Calculated properties

| formula | method | remark | work of separation [J/m^2] |
|---|---|---|---|
| Bi (01-12) on top of Ca2PI (10-14) | r2SCAN+rVV10 | this method failed a lab check: work of separation | 0.479 |